Calculations on threefold-coordinated Si atom bonded to two Si and one O, close to the SiO2/Si(001) interface (1.2 Å into the Si from interface 1, total charge 0, reaction: Si• + HF → Si-F + H) with r²SCAN (remark: one path at one site in one model; the released atom ends up bonded, not free; not checked against measurements) yield a ΔE = E_final − E_initial of -1.07 eV.
Calculations on •Si≡(Ge,O,Si) dangling bond near the interface of the HfO2/SiO2/Si0.75Ge0.25(001) stack with the Si0.75Ge0.25 strained to Si (0.6 Å into the Si0.75Ge0.25 from interface 1, the upper (001) face of Si0.75Ge0.25 against SiO2, total charge 0, reaction: Si• + HCl → Si-Cl + H) with HSE (remark: one path at one site in one model; the molecule starts bonded to another atom; the released atom ends up bonded, not free; an end point may not be fully relaxed; the products have a lower arrangement; not checked against measurements) yield a ΔE = E_final − E_initial of 0.66 eV.